Simulation summary

| crystal | space group | case | theory | surface energy γ [J/m²] |
|---|---|---|---|---|
| B3Co4Fe3 | P6_3mc | (11-20) facet | r2SCAN | 2.72 |